Computed values

Compound, System, Functional, C-Br bond length [Å], C-F bond length [Å], C-C distance [Å]
gaseous CF2BrCF2Br, "name: 1,2-dibromotetrafluoroethane", ωB97X-D3(BJ), 1.924, 1.336, 1.554